| Crystal | Space group | Method | Result |
|---|---|---|---|
| rhombohedral Ba6MnNb4O18 (barium manganese niobium oxide) | R-3m | DFT-r2SCAN | largest atomic moment 2.56 μB; magnetisation 0.00 T; lead of parallel spins over the best other order -7 meV per magnetic atom |
| monoclinic MnSc2Hf2N5 (manganese scandium hafnium nitride) | C2/m | DFT-r2SCAN | largest atomic moment 3.97 μB; magnetisation 0.00 T; size of the spin polarisation at Fermi level 0.00 %; lead of parallel spins over the best other order -14 meV per magnetic atom |
| Mn2Co2Ni2SnGe | P-4m2 | DFT-r2SCAN | largest atomic moment 3.80 μB; magnetisation 1.34 T; size of the spin polarisation at Fermi level 32 %; lead of parallel spins over the best other order 97 meV per magnetic atom |
| monoclinic Sn3Ta7O20 (tin tantalum oxide) | C2/c | DFT-r2SCAN | largest atomic moment 0.21 μB; magnetisation 0.03 T; size of the spin polarisation at Fermi level 34 % |
| rhombohedral Pb3Ir4O14 (lead iridium oxide) | R-3m | DFT-r2SCAN | largest atomic moment 0.23 μB; magnetisation 0.07 T; size of the spin polarisation at Fermi level 47 %; lead of parallel spins over the best other order 5 meV per magnetic atom |
| tetragonal Ag5V2O8 (silver vanadium oxide) | P-4 | DFT-r2SCAN | largest atomic moment 0.19 μB; magnetisation 0.05 T; size of the spin polarisation at Fermi level 59 %; lead of parallel spins over the best other order 7 meV per magnetic atom |
| tetragonal Mg-Fe-Ir-Be compound MgFe2Ir4Be | I4_1/amd | DFT-r2SCAN | largest atomic moment 3.34 μB; magnetisation 0.92 T; size of the spin polarisation at Fermi level 69 %; lead of parallel spins over the best other order 93 meV per magnetic atom |
| Ti11Si5 | Amm2 | DFT-r2SCAN | largest atomic moment 0.45 μB; magnetisation 0.00 T; size of the spin polarisation at Fermi level 0.00 %; lead of parallel spins over the best other order -8 meV per magnetic atom |